When K2NaPO4 (I-4) is calculated with HSE06+BSE, the binding energy of the lowest zero-momentum exciton is 1.172 eV and the refractive index at 589 nm including excitonic effects is 1.647.